ωB97X-D3(BJ) run on gaseous PtCp2⁺, doublet, cation of: bis(cyclopentadienyl)platinum finished: zero-point energy = 4.587 eV
ωB97X-D3(BJ) run on gaseous SeH(NHtBu)⁺, doublet, cation of: (tert-butylamido)hydridoselenium (remark: the ion is at best metastable) finished: zero-point energy = 4.007 eV
ωB97X-D3(BJ) run on gaseous YCl2(NEt2)⁻, doublet, rearranged, anion of: dichloro(diethylamido)yttrium finished: zero-point energy = 3.807 eV
ωB97X-D3(BJ) run on gaseous AlCl2(hmds)⁺, doublet, cation of: (bis(trimethylsilyl)amido)dichloroaluminium finished: zero-point energy = 6.341 eV
ωB97X-D3(BJ) run on gaseous InCl2(hmds), name: (bis(trimethylsilyl)amido)dichloroindium finished: zero-point energy = 6.314 eV
ωB97X-D3(BJ) run on gaseous Mg(NEtMe)2⁻, doublet, anion of: bis(ethylmethylamido)magnesium finished: zero-point energy = 5.918 eV
ωB97X-D3(BJ) run on gaseous Sn(allyl)Cl3⁺, doublet, cation of: (allyl)trichlorotin finished: zero-point energy = 2.005 eV
ωB97X-D3(BJ) run on gaseous Cu(acac)(NMe3), name: (acetylacetonato)(trimethylamine)copper finished: zero-point energy = 6.443 eV
ωB97X-D3(BJ) run on gaseous Y(NEtMe)2(OH)⁻, doublet, anion of: bis(ethylmethylamido)(hydroxo)yttrium finished: zero-point energy = 6.246 eV
ωB97X-D3(BJ) run on gaseous LaEt2(OH), name: diethyl(hydroxo)lanthanum finished: zero-point energy = 3.723 eV
ωB97X-D3(BJ) run on gaseous TeCl(OtBu)⁻, doublet, anion of: (tert-butoxo)chlorotellurium finished: zero-point energy = 3.421 eV
ωB97X-D3(BJ) run on gaseous PtCl2(tmeda)⁺, doublet, cation of: dichloro(tetramethylethylenediamine)platinum finished: zero-point energy = 6.352 eV
ωB97X-D3(BJ) run on gaseous Fe(CO)5⁻, doublet, in loosely held pieces, anion of: pentacarbonyliron finished: zero-point energy = 1.050 eV
ωB97X-D3(BJ) run on gaseous PtCl2(cod)⁺, doublet, cation of: dichloro(1,5-cyclooctadiene)platinum finished: zero-point energy = 5.135 eV
ωB97X-D3(BJ) run on gaseous Si(GeH3)(NMe2)3⁺, doublet, cation of: tris(dimethylamino)(germyl)silane finished: zero-point energy = 7.490 eV
ωB97X-D3(BJ) run on gaseous Pt(CO)2(py)⁺, doublet, cation of: dicarbonyl(pyridine)platinum finished: zero-point energy = 2.929 eV
ωB97X-D3(BJ) run on gaseous AsMe2(NiPr2), name: (diisopropylamino)dimethylarsine finished: zero-point energy = 7.376 eV
ωB97X-D3(BJ) run on gaseous AlCl2(iPr-amd), name: dichloro(N,N'-diisopropylacetamidinato)aluminium finished: zero-point energy = 6.817 eV
ωB97X-D3(BJ) run on gaseous NiH(dmamp)⁺, doublet, cation of: (1-dimethylamino-2-methyl-2-propoxo)hydridonickel finished: zero-point energy = 5.685 eV
ωB97X-D3(BJ) run on gaseous Y(NCO)3, name: tris(isocyanato)yttrium finished: zero-point energy = 1.060 eV
ωB97X-D3(BJ) run on gaseous MnCp(CO)(CNMe)⁻, doublet, anion of: carbonyl(cyclopentadienyl)(methyl isocyanide)manganese finished: zero-point energy = 3.789 eV